Computed values

Compound & Space group & Method & Total magnetic moment per atom [μ_B/atom] \\
\hline
tetragonal CaSiO$_3$ perovskite & No. 140 & r2SCAN meta-GGA & 0.0 \\
yttrium osmium boride YOs$_3$B$_2$ & No. 191 & DFT (PBE) & 0.0 \\